Computed values

* Mg2N4PSc (space group Pmn21, no. 31): r2SCAN me* (DOS) 1.7 m_e, electron effective density of states (Nc) at 300 K 5.7e+19 cm^-3, energy separation to the next conduction band 0.41 eV, hole effective mass mp* 3.5 m_e, density of states effective mass of holes 5.1 m_e, effective DOS Nv (T = 300 K) 2.9e+20 cm^-3
* AgBi2InSe5 (space group Cmc21, no. 36): r2SCAN+rVV10 me* (DOS) 1.1 m_e, electron effective density of states (Nc) at 300 K 3e+19 cm^-3, energy separation to the next conduction band 0.02 eV, hole effective mass mp* 0.82 m_e, density of states effective mass of holes 1.3 m_e, effective DOS Nv (T = 300 K) 3.6e+19 cm^-3
* CsNbMoO6 (space group P3): r2SCAN me* (DOS) 14 m_e, electron effective density of states (Nc) at 300 K 1.3e+21 cm^-3, energy separation to the next conduction band 0.12 eV, hole effective mass mp* 4.1 m_e, density of states effective mass of holes 3.8 m_e, effective DOS Nv (T = 300 K) 1.8e+20 cm^-3
* Cl5GaPu (space group C2/c, no. 15): r2SCAN+rVV10 me* (DOS) 1.2 m_e, electron effective density of states (Nc) at 300 K 3.1e+19 cm^-3, E(next same-spin CB) − E(lowest CB) 0.05 eV, hole effective mass mp* 4.9 m_e, density of states effective mass of holes 4.2 m_e, effective DOS Nv (T = 300 K) 2.2e+20 cm^-3
* AgCu2ThCl8 (space group P-1): r2SCAN+rVV10 me* (DOS) 9.0 m_e, electron effective density of states (Nc) at 300 K 6.7e+20 cm^-3, E(next same-spin CB) − E(lowest CB) 2.84 eV, hole effective mass mp* 18 m_e, density of states effective mass of holes 8.2 m_e, effective DOS Nv (T = 300 K) 5.9e+20 cm^-3
* AuK2Rb3Sb2 (space group R-3m, no. 166): r2SCAN+rVV10 me* (DOS) 0.23 m_e, electron effective density of states (Nc) at 300 K 2.7e+18 cm^-3, energy separation to the next conduction band 0.92 eV, hole effective mass mp* 1.9 m_e, density of states effective mass of holes 4.2 m_e, effective DOS Nv (T = 300 K) 2.1e+20 cm^-3
* BaBiNbO6 (space group P-31c, no. 163): r2SCAN me* (DOS) 1.3 m_e, electron effective density of states (Nc) at 300 K 3.5e+19 cm^-3, energy separation to the next conduction band 0.00 eV, hole effective mass mp* 9.5 m_e, density of states effective mass of holes 16 m_e, effective DOS Nv (T = 300 K) 1.5e+21 cm^-3
* Cs2K2O5Te (space group P42/mnm, no. 136): r2SCAN me* (DOS) 0.50 m_e, electron effective density of states (Nc) at 300 K 8.9e+18 cm^-3, energy separation to the next conduction band 0.57 eV, hole effective mass mp* 49 m_e, density of states effective mass of holes 20 m_e, effective DOS Nv (T = 300 K) 2.2e+21 cm^-3
* AuCaSe3Y (space group Cmcm, no. 63): r2SCAN me* (DOS) 0.49 m_e, electron effective density of states (Nc) at 300 K 8.5e+18 cm^-3, energy separation to the next conduction band 0.13 eV, hole effective mass mp* 0.80 m_e, density of states effective mass of holes 1.1 m_e, effective DOS Nv (T = 300 K) 2.9e+19 cm^-3
* C2H8NO3P (space group P212121, no. 19): r2SCAN+rVV10 me* (DOS) 1.1 m_e, electron effective density of states (Nc) at 300 K 3e+19 cm^-3, energy separation to the next conduction band 0.45 eV, hole effective mass mp* 6.2 m_e, density of states effective mass of holes 7.2 m_e, effective DOS Nv (T = 300 K) 4.8e+20 cm^-3
* K3PuBr7 (space group Cm): r2SCAN+rVV10 me* (DOS) 7.4 m_e, electron effective density of states (Nc) at 300 K 5.1e+20 cm^-3, E(next same-spin CB) − E(lowest CB) 0.20 eV, absolute energy difference between the majority- and minority-spin conduction band edges 1.28 eV, hole effective mass mp* 3.9 m_e, density of states effective mass of holes 4.8 m_e
* Ra2CuAmO6 (space group I4/mmm): r2SCAN me* (DOS) 7.6 m_e, electron effective density of states (Nc) at 300 K 5.2e+20 cm^-3, E(next same-spin CB) − E(lowest CB) 0.44 eV, hole effective mass mp* 8.8 m_e, density of states effective mass of holes 10 m_e, effective DOS Nv (T = 300 K) 8e+20 cm^-3
* BiNbO6Sr (space group P-31c, no. 163): r2SCAN me* (DOS) 1.7 m_e, electron effective density of states (Nc) at 300 K 5.5e+19 cm^-3, energy separation to the next conduction band 0.00 eV, hole effective mass mp* 6.1 m_e, density of states effective mass of holes 9.6 m_e, effective DOS Nv (T = 300 K) 7.4e+20 cm^-3
* V7O13 (space group P1): r2SCAN+U me* (DOS) 5.3 m_e, electron effective density of states (Nc) at 300 K 3.1e+20 cm^-3, E(next same-spin CB) − E(lowest CB) 0.02 eV, absolute energy difference between the majority- and minority-spin conduction band edges 0.89 eV, hole effective mass mp* 4.9 m_e, density of states effective mass of holes 3.2 m_e
* Rb2NaBr3 (space group C2/c): r2SCAN+rVV10 me* (DOS) 0.37 m_e, electron effective density of states (Nc) at 300 K 5.7e+18 cm^-3, energy separation to the next conduction band 1.35 eV, hole effective mass mp* 3.6 m_e, density of states effective mass of holes 3.7 m_e, effective DOS Nv (T = 300 K) 1.8e+20 cm^-3
* F2O6S2Zn (space group P-3, no. 147): r2SCAN+rVV10 me* (DOS) 0.63 m_e, electron effective density of states (Nc) at 300 K 1.2e+19 cm^-3, energy separation to the next conduction band 2.16 eV, hole effective mass mp* 3.8 m_e, density of states effective mass of holes 16 m_e, effective DOS Nv (T = 300 K) 1.6e+21 cm^-3
* BaF6Hf (space group R-3m, no. 166): r2SCAN me* (DOS) 1.0 m_e, electron effective density of states (Nc) at 300 K 2.7e+19 cm^-3, energy separation to the next conduction band 0.35 eV, hole effective mass mp* 3.3 m_e, density of states effective mass of holes 4.3 m_e, effective DOS Nv (T = 300 K) 2.2e+20 cm^-3
* Li4MnO12VW2 (space group P1, no. 1): r2SCAN+U me* (DOS) 1.4 m_e, electron effective density of states (Nc) at 300 K 4e+19 cm^-3, E(next same-spin CB) − E(lowest CB) 0.71 eV, hole effective mass mp* 18 m_e, density of states effective mass of holes 16 m_e, effective DOS Nv (T = 300 K) 1.6e+21 cm^-3
* Bi2Se4Sn (space group Cmcm, no. 63): r2SCAN+rVV10 me* (DOS) 0.35 m_e, electron effective density of states (Nc) at 300 K 5.3e+18 cm^-3, energy separation to the next conduction band 0.03 eV, hole effective mass mp* 0.40 m_e, density of states effective mass of holes 0.91 m_e, effective DOS Nv (T = 300 K) 2.2e+19 cm^-3
* AgF6LuRb2 (space group I4/m, no. 87): r2SCAN me* (DOS) 0.54 m_e, electron effective density of states (Nc) at 300 K 1e+19 cm^-3, energy separation to the next conduction band 3.24 eV, hole effective mass mp* 4.4 m_e, density of states effective mass of holes 14 m_e, effective DOS Nv (T = 300 K) 1.2e+21 cm^-3
* NbRh2Sn2Ta (space group Pm, no. 6): r2SCAN me* (DOS) 0.39 m_e, electron effective density of states (Nc) at 300 K 6.1e+18 cm^-3, energy separation to the next conduction band 0.06 eV, hole effective mass mp* 0.88 m_e, density of states effective mass of holes 3.6 m_e, effective DOS Nv (T = 300 K) 1.7e+20 cm^-3
* Ca4Bi6O13 (space group Amm2): r2SCAN me* (DOS) 1.7 m_e, electron effective density of states (Nc) at 300 K 5.7e+19 cm^-3, energy separation to the next conduction band 0.45 eV, hole effective mass mp* 1.4 m_e, density of states effective mass of holes 1.5 m_e, effective DOS Nv (T = 300 K) 4.6e+19 cm^-3
* C10H7N5O2 (space group Cc, no. 9): r2SCAN+rVV10 me* (DOS) 11 m_e, electron effective density of states (Nc) at 300 K 8.9e+20 cm^-3, energy separation to the next conduction band 0.00 eV, hole effective mass mp* 6.3 m_e, density of states effective mass of holes 9.0 m_e, effective DOS Nv (T = 300 K) 6.8e+20 cm^-3
* Cl6InPbTm (space group P-31c, no. 163): r2SCAN+rVV10 me* (DOS) 1.3 m_e, electron effective density of states (Nc) at 300 K 3.7e+19 cm^-3, energy separation to the next conduction band 0.03 eV, hole effective mass mp* 2.4 m_e, density of states effective mass of holes 2.9 m_e, effective DOS Nv (T = 300 K) 1.2e+20 cm^-3
* YGaPo2 (space group R-3m): r2SCAN+rVV10 me* (DOS) 1.5 m_e, electron effective density of states (Nc) at 300 K 4.5e+19 cm^-3, energy separation to the next conduction band 0.86 eV, hole effective mass mp* 0.15 m_e, density of states effective mass of holes 0.14 m_e, effective DOS Nv (T = 300 K) 1.4e+18 cm^-3
* Cu2H6MgSr (space group C2/c, no. 15): r2SCAN me* (DOS) 0.41 m_e, electron effective density of states (Nc) at 300 K 6.7e+18 cm^-3, energy separation to the next conduction band 1.16 eV, hole effective mass mp* 0.79 m_e, density of states effective mass of holes 0.75 m_e, effective DOS Nv (T = 300 K) 1.6e+19 cm^-3
* Cl6KLi2Sb (space group R-3, no. 148): r2SCAN+rVV10 me* (DOS) 1.7 m_e, electron effective density of states (Nc) at 300 K 5.7e+19 cm^-3, energy separation to the next conduction band 0.48 eV, hole effective mass mp* 5.6 m_e, density of states effective mass of holes 13 m_e, effective DOS Nv (T = 300 K) 1.2e+21 cm^-3
* C4H2O4N2 (space group P21/c): r2SCAN+rVV10 me* (DOS) 3.4 m_e, electron effective density of states (Nc) at 300 K 1.6e+20 cm^-3, energy separation to the next conduction band 0.08 eV, hole effective mass mp* 4.7 m_e, density of states effective mass of holes 8.8 m_e, effective DOS Nv (T = 300 K) 6.5e+20 cm^-3
* AlF8KSn2 (space group P-1, no. 2): r2SCAN me* (DOS) 2.2 m_e, electron effective density of states (Nc) at 300 K 8.1e+19 cm^-3, energy separation to the next conduction band 0.40 eV, hole effective mass mp* 1.9 m_e, density of states effective mass of holes 3.7 m_e, effective DOS Nv (T = 300 K) 1.8e+20 cm^-3
* Rb2CeYS4 (space group P2/m): r2SCAN+rVV10 me* (DOS) 0.79 m_e, electron effective density of states (Nc) at 300 K 1.8e+19 cm^-3, E(next same-spin CB) − E(lowest CB) 0.01 eV, absolute energy difference between the majority- and minority-spin conduction band edges 0.07 eV, density of states effective mass of holes 14 m_e, effective DOS Nv (T = 300 K) 1.3e+21 cm^-3
* Cl2O6Sr (space group Fdd2, no. 43): r2SCAN me* (DOS) 3.6 m_e, electron effective density of states (Nc) at 300 K 1.7e+20 cm^-3, energy separation to the next conduction band 0.00 eV, hole effective mass mp* 8.4 m_e, density of states effective mass of holes 11 m_e, effective DOS Nv (T = 300 K) 9.5e+20 cm^-3
* Li2Rb2Se4Ti (space group P42/mcm, no. 132): r2SCAN+rVV10 me* (DOS) 2.9 m_e, electron effective density of states (Nc) at 300 K 1.2e+20 cm^-3, energy separation to the next conduction band 0.00 eV, hole effective mass mp* 1.0 m_e, density of states effective mass of holes 1.7 m_e, effective DOS Nv (T = 300 K) 5.6e+19 cm^-3